Calculated properties

the bond scission of adsorbed WO(C2H5)Cl3 that gives WO(C2H4)Cl3* and H* on tungsten (110) was studied in r²SCAN+rVV10//rev-vdW-DF2 (remark: the same calculation in rev-vdW-DF2 missed its lab check), where its activation energy (E_a) relative to the adsorbed reactant state equals 0.73 eV.
AlHCl(ads) → AlCl(ads) + H(ads) on RhAl(110) with mixed Al/Rh termination was studied in rev-vdW-DF2 (remark: this method missed its lab check; a bond is so stretched that an adsorbate may be little more than its pieces), where its activation energy (E_a) relative to the adsorbed reactant state equals 0.01 eV.
Within RPBE//rev-vdW-DF2, bond cleavage in N2H4* to yield NH2NH* and H* on Rh(111) with an acetylacetonate adlayer of 1.9 ligands nm⁻² (1.57 nm² cell, acac: acetylacetonate) (remark: the barrier may be too high, as the path starts above the reactants' lowest state) is found to have an activation energy (E_a) relative to the adsorbed reactant state of 1.19 eV and an activation energy of the reverse reaction from the separately adsorbed products of 1.10 eV.
the reaction CH3CH2OH* → CH3CHOH* + H* on Mo(110) precovered with 10.7 F per nm² (1.12 nm² cell) was studied in optB88-vdW//rev-vdW-DF2 (remark: the same calculation in rev-vdW-DF2 missed its lab check on clean surfaces' barriers; the layer has a lower arrangement that the search missed; the barrier may be too high, as the path starts above the reactants' lowest state; the layer rearranges into a higher form than its reference, and a lower one may exist), where its activation energy (E_a) relative to the adsorbed reactant state equals 1.35 eV and its ΔE_a,app (covered − clean), with gas-phase reference states equals 0.21 eV.
Within rev-vdW-DF2, the reaction Ru(cymene)(chd)* → Ru(cyclo[C(C(CH3)2)CHCHC(CH3)CHCH])(chd)* + H* on Ru(0001) (chd: 1,3-cyclohexadiene, cymene: p-cymene) (remark: this method missed its lab check) is found to have an activation energy (E_a) relative to the adsorbed reactant state of 0.25 eV and an apparent activation energy relative to the gas-phase reactant of -1.58 eV.
CH2NH* → CH2* + NH* over Ni-terminated δ-Ni2Si (100) (b < a < c) was studied in optB88-vdW//rev-vdW-DF2 (remark: the same calculation in rev-vdW-DF2 missed its lab check), where its activation energy (E_a) relative to the adsorbed reactant state equals 1.38 eV and its apparent activation energy relative to the gas-phase reactant equals -0.10 eV.
the reaction SiH2CH3* → CH3* + SiH2* on Si-terminated IrSi(011) (axes b < a < c) was studied in r²SCAN+rVV10//rev-vdW-DF2 (remark: the same calculation in rev-vdW-DF2 missed its lab check), where its activation energy (E_a) relative to the adsorbed reactant state equals 0.84 eV.
CH3CH_ad → CH3C_ad + H_ad on the (010) facet of ScSi terminated by both Sc and Si (axis lengths c < a < b) was studied in optB88-vdW//rev-vdW-DF2 (remark: the same calculation in rev-vdW-DF2 missed its lab check), where its activation energy (E_a) relative to the adsorbed reactant state equals 0.83 eV.
Within optB88-vdW//rev-vdW-DF2, the reaction Ni(Me-amd)2* → Ni(CH3NC(CH2)NCH3)(Me-amd)* + H* on Si-terminated NiSi2(111) (Me-amd: N,N'-dimethylacetamidinate) (remark: the same calculation in rev-vdW-DF2 missed its lab check) is found to have an activation energy (E_a) relative to the adsorbed reactant state of 1.01 eV and an apparent activation energy relative to the gas-phase reactant of -3.09 eV.
the elementary step *SiI2N(C(CH3)(NCH(CH3)2))(CH(CH3)2) → *iPr-amd + *SiI2 on CoSi(100) (Co/Si-terminated) (iPr-amd: N,N'-diisopropylacetamidinate) was studied in rev-vdW-DF2 (remark: this method missed its lab check; the barrier may be too low, as DFT didn't follow the whole path), where its activation energy (E_a) relative to the adsorbed reactant state equals 0.35 eV.
Within RPBE//rev-vdW-DF2, the reaction Ti(HI)N* → TiN* + HI* on N/Ti-terminated TiN(100) (remark: the top lies below the separated reactants or products) is found to have an activation energy (E_a) relative to the adsorbed reactant state of 0.41 eV.
the reaction CH3NH2* → CH2NH2* + H* on Si-terminated ZrSi2(021) (axes c < a < b) was studied in RPBE//rev-vdW-DF2, where its activation energy (E_a) relative to the adsorbed reactant state equals 1.42 eV and its apparent activation energy relative to the gas-phase reactant equals 0.96 eV.
Within RPBE//rev-vdW-DF2, the formation of CH3N* and CH* from CH3NCH* on (10-11)-oriented hexagonal MoSi2 with a terminating Si layer (remark: the barrier may be too low, as DFT didn't follow the whole path) is found to have an activation energy (E_a) relative to the adsorbed reactant state of 1.19 eV.
Within rev-vdW-DF2, bond cleavage in SiBrCH3* to yield CH3* and SiBr* on the Si-terminated TiSi(210) slab (bulk cell with b < c < a) (remark: this method missed its lab check) is found to have an activation energy (E_a) relative to the adsorbed reactant state of 1.22 eV.
the splitting of surface-bound SiH2Cl2 into adsorbed SiH2Cl and one chlorine adatom on the silicon-terminated (10-12) face of NbSi2 precovered with 5.2 iodine atoms per square nanometer (1.53 nm² cell) was studied in optB88-vdW//rev-vdW-DF2 (remark: the same calculation in rev-vdW-DF2 missed its lab check on clean surfaces' barriers; the surface itself rearranges), where its activation energy (E_a) relative to the adsorbed reactant state equals 1.21 eV, its activation energy of the reverse reaction from the separately adsorbed products equals 1.81 eV and its apparent activation energy relative to the gas-phase reactant equals 0.58 eV.
Within RPBE//rev-vdW-DF2, the reaction CoCp(CO)* → Co(Cp)* + CO* on Si-terminated CoSi2(111) is found to have an activation energy (E_a) relative to the adsorbed reactant state of 0.40 eV.
Within RPBE//rev-vdW-DF2, the formation of SiHCl* and an adsorbed hydrogen atom from SiH2Cl* on silicon-terminated C49-type TiSi2(021) (Miller indices for a < c < b) (remark: the barrier may be too low, as DFT didn't follow the whole path) is found to have an activation energy (E_a) relative to the adsorbed reactant state of 0.59 eV.
the bond scission of adsorbed CH2NC that gives CHNC* and H* on iridium (111) was studied in RPBE//rev-vdW-DF2, where its activation energy (E_a) relative to the adsorbed reactant state equals 1.24 eV.
Within rev-vdW-DF2, the reaction HCHO* → HCO* + H* on Al/Sc-terminated Al3Sc(111) (remark: this method missed its lab check) is found to have an activation energy (E_a) relative to the adsorbed reactant state of 0.92 eV and an apparent activation energy relative to the gas-phase reactant of -1.28 eV.
Within optB88-vdW//rev-vdW-DF2, splitting of Al(CH3)BrCl* into AlBrCl* and CH3* on Al-terminated γ-TiAl(110) (remark: the same calculation in rev-vdW-DF2 missed its lab check) is found to have an activation energy (E_a) relative to the adsorbed reactant state of 0.36 eV and an apparent activation energy relative to the gas-phase reactant of -1.40 eV.
CH2NH2* → CH2* + NH2* on Al-terminated θ-CuAl2(001) was studied in rev-vdW-DF2 (remark: this method missed its lab check), where its activation energy (E_a) relative to the adsorbed reactant state equals 1.26 eV.
the reaction CO* → C* + O* on Ni/Si-terminated NiSi(111) precovered with 13.0 Si per nm² (1.16 nm² cell) was studied in rev-vdW-DF2 (remark: this method missed its lab check on clean surfaces' barriers; the surface itself rearranges), where its activation energy (E_a) relative to the adsorbed reactant state equals 0.57 eV, its activation energy of the reverse reaction from the separately adsorbed products equals 2.02 eV and its apparent activation energy relative to the gas-phase reactant equals 0.28 eV.
Within optB88-vdW//rev-vdW-DF2, cyclo[CH(SiH)CHCHCHCH]* → C5H5* + SiH* on the Si-terminated (011) surface of MnP-type RhSi (b < a < c) (remark: the same calculation in rev-vdW-DF2 missed its lab check) is found to have an activation energy (E_a) relative to the adsorbed reactant state of 0.71 eV.
Within rev-vdW-DF2, the reaction AlHCl* → AlCl* + H* on Al/Ni-terminated NiAl(110) (remark: this method missed its lab check) is found to have an activation energy (E_a) relative to the adsorbed reactant state of 0.06 eV.